DFT results

Formula  Case  Theory  Remark  Result
amorphous In-Ga mixed oxide with a molar In-to-Ga ratio of 1:5  O atom (neighbours Ga at 1.86 Å (which has 4 O), Ga at 2.00 Å (5 O), Ga at 2.05 Å (5 O), In at 2.42 Å (6 O); 2.88 Å from the defect) at interstitial H (charge -1; as H on metal; nearest metals Ga at 1.9 Å, In at 1.9 Å, Ga at 3.0 Å, Ga at 3.2 Å and Ga at 3.5 Å)  LAK ΔSCF on r2SCAN geometries  not checked against measurements; a learned potential made the glass; usually not the lowest form at this charge; without the cell's charged background, about 0.2 eV higher per unit of positive charge  O 1s core-level binding energy shift relative to the O average in the defect-free film 0.55 eV
a-In–Ga–Zn–O with cation ratio In:Ga:Zn = 1:2:1  O atom (neighbours Zn at 1.96 Å (which has 4 O), Ga at 1.97 Å (5 O), Ga at 1.97 Å (5 O); 2.56 Å from the defect) at an O vacancy holding one H (charge +1; as H on metal; the missing O was bonded to 1 In and 2 Zn; nearest metals Zn at 1.9 Å, In at 1.9 Å, Zn at 1.9 Å, Ga at 3.5 Å and Ga at 3.7 Å)  HSE06 ΔSCF on r2SCAN geometries  not checked against measurements; a learned potential made the glass; includes a lasting rearrangement of the glass; without the cell's charged background, about 0.2 eV higher per unit of positive charge  O 1s core-level binding energy shift relative to the O average in the defect-free film -0.03 eV
Si4O5N2 on (001)-oriented Si  O atom (bonded to 2 Si at 1.61 to 1.64 Å with an angle of 152°; 3.4 Å from the defect's centre; 0.6 Å into the amorphous Si4O5N2 from the interface) at an O vacancy with added H (charge +1; 0.1 Å into the Si from the interface) in a stack  HSE06 ΔSCF  atoms' shifts narrowly missed their lab check; one small model of the interface  EB − ⟨EB⟩ for O 1s (average taken inside the amorphous Si4O5N2 without the defect) -0.04 eV
model 2 of the SiO2/Si(001) interface  O atom (bonded to 2 Si at 1.64 to 1.65 Å with an angle of 163°; 3.8 Å from the defect's centre; 2.4 Å into the amorphous SiO2 from the other interface) at interstitial H (charge +1; 5.4 Å into the amorphous SiO2 from the interface) in a stack  HSE06 ΔSCF  atoms' shifts narrowly missed their lab check; one small model of the interface  O 1s core-level shift (CLS) referenced to the same atom in the defect-free cell 0.63 eV
Al2O3 on 4H-SiC(0001)  O atom (bonded to 3 Al at 1.80 to 1.95 Å; 4.8 Å from the defect's centre; 4.0 Å into the amorphous Al2O3 from the interface at the C face (000-1) of 4H-SiC) at an O vacancy (charge -1; spin moment 1 μB; 1.8 Å into the amorphous Al2O3 from the interface at the C face (000-1) of 4H-SiC) in a stack  r2SCAN ΔSCF on HSE06 geometries  atoms' shifts narrowly missed their lab check; one small model of the interface; the mean of any spin-split line  EB − ⟨EB⟩ for O 1s (average taken inside the amorphous Al2O3 without the defect) -0.27 eV
wurtzite ZnO(10-10) bearing 11.9 F per nm² after fluorination  O atom (bonded to C, and to Zn of the surface) of intact adsorbed HCOOH, coverage 0.75 per nm²  PBEsol ΔSCF on r2SCAN+rVV10 geometries  not checked against measurements; the surface is metastable, as it has a lower form; at best metastable, as a reacted form is lower  O 1s binding energy shift relative to O bonded to C in gas-phase HCOOH 0.13 eV
non-crystalline HfO2 on top of a single WS2 monolayer  O atom (bonded to 1 H at 0.96 Å and 2 Hf at 2.09 to 2.26 Å; bonded to the added H; 1.3 Å into the amorphous HfO2 from the interface) at interstitial H (charge +1; 0.5 Å into the amorphous HfO2 from the interface) in a stack  HSE06 ΔSCF on HSE06+D3(BJ) geometries  atoms' shifts narrowly missed their lab check; one small model of the interface  EB − ⟨EB⟩ for O 1s (average taken inside the amorphous HfO2 without the defect) 1.66 eV
Al2O3 on Al0.25Ga0.75N(0001)  O atom (bonded to 2 Al at 1.83 to 1.89 Å and 1 Ga at 1.91 Å; 2.5 Å from the defect's centre; 1.0 Å into the amorphous Al2O3 from the interface at the Ga face (0001) of Al0.25Ga0.75N) at an O vacancy (charge 0; 3.0 Å into the amorphous Al2O3 from the interface at the Ga face (0001) of Al0.25Ga0.75N) in a stack  PBEsol ΔSCF on HSE06 geometries  atoms' shifts narrowly missed their lab check; one small model of the interface; the glass has partly ordered  O 1s core-level shift (CLS) referenced to the same atom in the defect-free cell -0.23 eV; ΔEB^initial(O 1s) vs. the same atom without the defect 0.09 eV; final-state contribution to the O 1s core-level shift relative to the same atom without the defect -0.32 eV
amorphous SiO2 with a surface OH density of 4.1 nm⁻²  O atom (in a molecule with no bond to the surface; bonded to C and Si; accepting an H bond from O; one of 2 alike) of intact adsorbed Si(nPr)(OMe)3, coverage 0.69 per nm²  PBEsol ΔSCF on r2SCAN+rVV10 geometries  not checked against measurements; one small patch, and a learned potential made the glass; the surface is metastable, as it has a lower form  core-level O 1s binding-energy shift (relative to O bonded to C and Si in gaseous Si(nPr)(OMe)3) 0.27 eV
hydroxylated bixbyite Y2O3(111), with 3.1 bridging OH per nm²  O atom (in C2H3O2; bonded to C, and to 2 Y of the surface) of reacted acetic acid (split into C2H3O2 (on Y) and H (on O)), coverage 0.52 per nm²  PBEsol ΔSCF on r2SCAN+rVV10 geometries  not checked against measurements; other products may be lower  O 1s binding energy shift relative to O bonded to C in gas-phase AcOH -2.34 eV
amorphous Ga-Zn mixed oxide with a molar Ga-to-Zn ratio of 1:2  O atom (neighbours Zn at 1.92 Å (which has 3 O), Zn at 1.98 Å (4 O), Zn at 1.99 Å (4 O), Zn at 2.04 Å (4 O)), defect-free, quenched sample 7  r2SCAN ΔSCF  not checked against measurements; a learned potential made the glass  O 1s core-level binding energy shift relative to the O average in the defect-free film 0.34 eV
nitrided SiO2 layer on (11-20)-oriented 4H-SiC  O atom (bonded to 1 C at 1.41 Å and 1 Si at 1.64 Å with an angle of 133°; bonded to the added C; 0.3 Å into the amorphous SiO2 from the interface) at C on Si's site (charge 0; 0.9 Å into the 4H-SiC from the interface) in a stack  r2SCAN ΔSCF on HSE06 geometries  atoms' shifts narrowly missed their lab check; one small model of the interface  EB − ⟨EB⟩ for O 1s (average taken inside the amorphous SiO2 without the defect) -0.39 eV
amorphous Al2O3 on amorphous InGaZn4O7  O atom (bonded to 1 Ga at 1.86 Å and 3 Zn at 2.00 to 2.11 Å; 3.3 Å from the defect's centre; 4.2 Å into the amorphous InGaZn4O7 from the interface) at an O vacancy (charge +2; 1.0 Å into the amorphous InGaZn4O7 from the interface) in a stack  PBEsol ΔSCF on HSE06 geometries  atoms' shifts narrowly missed their lab check; one small model of the interface; includes a wider rearrangement of the stack  EB − ⟨EB⟩ for O 1s (average taken inside the amorphous InGaZn4O7 without the defect) 0.52 eV; O 1s initial-state shift with respect to the average binding energy in the interior of the amorphous InGaZn4O7 without the defect 0.32 eV; final-state term in ΔEB(O 1s), taking the interior mean of the defect-free amorphous InGaZn4O7 as zero 0.20 eV
a-In–Ga–Zn–O with cation ratio In:Ga:Zn = 4:1:1  O atom (of a hydroxyl; neighbours In at 2.20 Å (which has 6 O), In at 2.21 Å (6 O), In at 2.38 Å (5 O); H at 0.967 Å; 0.97 Å from the defect) at interstitial H (charge +1; as a hydroxyl; nearest metals In at 2.6 Å, In at 2.7 Å, In at 2.7 Å, In at 3.0 Å and In at 3.1 Å)  LAK ΔSCF on r2SCAN geometries  a learned potential made the glass; without the cell's charged background, about 0.2 eV higher per unit of positive charge  O 1s core-level binding energy shift relative to the O average in the defect-free film 2.48 eV
hydroxylated hexagonal La2O3(0001), with 10.0 OH per nm²  O atom (in HO2; bonded to H and O, and to La of the surface; donating an H bond to O) of the adsorbed product of the step OH* + H2O2 → OOH* + H2O, coverage 0.83 per nm²  r2SCAN ΔSCF on r2SCAN+rVV10 geometries  not checked against measurements; one of several forms of this termination; the surface is metastable, as it has a lower form; the product may have lower forms; a little less sure, as it converged slowly  O 1s binding energy shift relative to the O atom bonded to H and O in gas-phase H2O2 -4.49 eV; final-state (screening) part of the O 1s shift relative to O bonded to H and O in gaseous H2O2 -2.89 eV
amorphous In-Ga mixed oxide with a molar In-to-Ga ratio of 1:2  O atom (neighbours Ga at 1.84 Å (which has 4 O), Ga at 1.84 Å (4 O), Ga at 1.89 Å (5 O)), defect-free, quenched sample 3  LAK ΔSCF on r2SCAN geometries  not checked against measurements; a learned potential made the glass  O 1s core-level binding energy shift relative to the O average in the defect-free film 1.14 eV
amorphous Ga-Zn mixed oxide with a molar Ga-to-Zn ratio of 1:5  O atom (of a hydroxyl; neighbours Zn at 2.01 Å (which has 4 O), Zn at 2.06 Å (4 O), Zn at 2.10 Å (4 O); H at 0.968 Å; 0.97 Å from the defect) at interstitial H (charge +1; as a hydroxyl; nearest metals Zn at 2.6 Å, Zn at 2.6 Å, Zn at 2.7 Å, Zn at 3.1 Å and Ga at 3.4 Å)  r2SCAN ΔSCF  a learned potential made the glass; includes a lasting rearrangement of the glass; without the cell's charged background, about 0.2 eV higher per unit of positive charge  O 1s core-level binding energy shift relative to the O average in the defect-free film 1.60 eV
amorphous In-Zn oxide (In:Zn = 1:2)  O atom (neighbours Zn at 1.88 Å (which has 3 O), Zn at 1.99 Å (4 O), Zn at 2.14 Å (4 O), In at 2.20 Å (6 O); 3.05 Å from the defect) at an O vacancy (charge +2; the missing O was bonded to 4 Zn; nearest metals Zn at 2.0 Å, Zn at 2.1 Å, Zn at 2.3 Å, Zn at 2.5 Å and Zn at 3.5 Å)  HSE06 ΔSCF on r2SCAN geometries  not checked against measurements; a learned potential made the glass; includes a lasting rearrangement of the glass; without the cell's charged background, about 0.2 eV higher per unit of positive charge  O 1s core-level binding energy shift relative to the O average in the defect-free film 0.39 eV
o-Hf0.5Zr0.5O2(100)/a-Al2O3 heterostructure  O atom (bonded to 1 Al at 1.76 Å, 1 Hf at 2.09 Å and 1 Zr at 2.12 Å; 5.1 Å from the defect's centre; 0.1 Å into the orthorhombic Hf0.5Zr0.5O2 from the interface) at interstitial O (charge 0; 4.1 Å into the amorphous Al2O3 from the interface) in a stack  PBEsol ΔSCF on HSE06 geometries  atoms' shifts narrowly missed their lab check; one small model of the interface; the alloy is an ordered stand-in; a lower structure may be missing  O 1s core-level shift (CLS) referenced to the same atom in the defect-free cell 0.02 eV; ΔEB^initial(O 1s) vs. the same atom without the defect 0.00 eV; final-state contribution to the O 1s core-level shift relative to the same atom without the defect 0.02 eV
m-zirconia  aluminum-yttrium pair (Al(Zr)–Y(Zr)), charge -2, atom: O with 1 Al at 1.87 Å, 1 Zr at 2.08 Å and 1 Y at 2.25 Å, 1.9 Å from the defect  HSE06 ΔSCF on r2SCAN geometries  such values missed their lab check  O 1s binding energy shift with respect to the corresponding site in the pristine bulk -0.88 eV; O 1s XPS chemical shift vs. the mean of all oxygen sites in the defect-free crystal -1.13 eV
clean Rh(111)  O atom (bonded to H and C, and to Rh of the surface) of intact adsorbed tBuOH, coverage 1.01 per nm²  r2SCAN ΔSCF on r2SCAN+rVV10 geometries  not checked against measurements  core-level O 1s binding-energy shift (relative to O bonded to H and C in gaseous tBuOH, after adding the adsorbate-free surface's work function) -0.53 eV; initial-state part of the O 1s shift (relative to O bonded to H and C in gaseous tBuOH, after adding the adsorbate-free surface's work function) 2.50 eV; final-state (screening) part of the O 1s shift (relative to O bonded to H and C in gaseous tBuOH, after adding the adsorbate-free surface's work function) -3.03 eV
amorphous ZrO2 on amorphous Al2O3  O atom (bonded to 3 Al at 1.80 to 1.95 Å and 1 Zr at 2.49 Å; 2.2 Å from the defect's centre; 1.8 Å into the amorphous Al2O3 from the interface) at an O vacancy (charge 0; 3.0 Å into the amorphous Al2O3 from the interface) in a stack  PBEsol ΔSCF on HSE06 geometries  atoms' shifts narrowly missed their lab check; one small model of the interface; includes this model's interface dipole  EB − ⟨EB⟩ for O 1s (average taken inside the amorphous ZrO2 without the defect) 0.55 eV; O 1s initial-state shift with respect to the average binding energy in the interior of the amorphous ZrO2 without the defect -0.10 eV; final-state term in ΔEB(O 1s), taking the interior mean of the defect-free amorphous ZrO2 as zero 0.65 eV
monoclinic HfO2(010) between TiN(001) electrodes with 7.5 more O per nm²  O atom (bonded to 2 Ti at 1.92 to 1.94 Å and 1 Hf at 2.10 Å; bonded to the added Ti; 2.0 Å into the monoclinic HfO2(010) from the electrode's outer plane) at Ti on Hf's site (2.9 Å into the monoclinic HfO2(010) from the electrode's outer plane) in a stack  PBEsol ΔSCF on r2SCAN geometries  atoms' shifts narrowly missed their lab check; one small model of the interface; the shift's zero is unsure by a few tenths of an eV  oxygen 1s core-electron binding energy relative to its average between 3 and 5.5 Å from the metal in defect-free monoclinic HfO2(010) -0.58 eV; initial-state contribution to the O 1s core-level shift relative to the average line 3 to 5.5 Å from the metal in defect-free monoclinic HfO2(010) 0.08 eV; final-state part of the O 1s CLS vs. the mean line in pristine m-HfO2(010) at 3–5.5 Å from the metal -0.66 eV
a-In–Ga–Zn–O with cation ratio In:Ga:Zn = 3:1:2  O atom (of a hydroxyl; neighbours Ga at 1.89 Å (which has 5 O), In at 2.27 Å (5 O); H at 0.973 Å; 0.97 Å from the defect) at interstitial H (charge -1; as a hydroxyl; nearest metals Ga at 2.4 Å, Ga at 2.5 Å, In at 2.6 Å, In at 2.7 Å and Zn at 3.2 Å)  LAK ΔSCF on r2SCAN geometries  a learned potential made the glass; it may ionize in a larger cell; metals trap two of the electrons, and in HSE06 such forms are almost never as stable as charge +1; without the cell's charged background, about 0.2 eV higher per unit of positive charge  O 1s core-level binding energy shift relative to the O average in the defect-free film 1.62 eV